Computed values

* V_O with added N near the a-Al2O3/a-InGaZnO4 interface, at a depth of 1.6 Å in amorphous InGaZnO4 from interface 2: HSE (remark: one site in one model; includes a wider rearrangement of the stack; a lower structure may be missing; an unsure charge correction; not checked against measurements) passivation energy with respect to molecular N2 for EF at midgap of amorphous InGaZnO4 (exothermic < 0) 2.86 eV, passivation reaction energy with NH3 as source and 3/2 H2 as by-product, EF at mid-gap of amorphous InGaZnO4 (negative if exothermic) 3.97 eV
* an O vacancy with added N near the interface of amorphous HfO2 on amorphous InGaZn4O7, 2.7 Å into the amorphous InGaZn4O7 from interface 1: HISS (remark: one site in one model; includes a wider rearrangement of the stack; a lower structure may be missing; not checked against measurements) passivation energy with respect to molecular N2 for EF at midgap of amorphous InGaZn4O7 (exothermic < 0) 2.43 eV, passivation reaction energy with NH3 as source and 3/2 H2 as by-product, EF at mid-gap of amorphous InGaZn4O7 (negative if exothermic) 3.65 eV
* missing O atom with N added, near the boundary of amorphous SiO2 on amorphous InGaZnO4 (model 2), at a depth of 1.3 Å in amorphous InGaZnO4 from interface 2: HISS (remark: one site in one model; a lower structure may be missing; includes a wider rearrangement of the stack; not checked against measurements) passivation energy with respect to molecular N2 for EF at midgap of amorphous InGaZnO4 (exothermic < 0) 1.87 eV, passivation reaction energy with NH3 as source and 3/2 H2 as by-product, EF at mid-gap of amorphous InGaZnO4 (negative if exothermic) 3.09 eV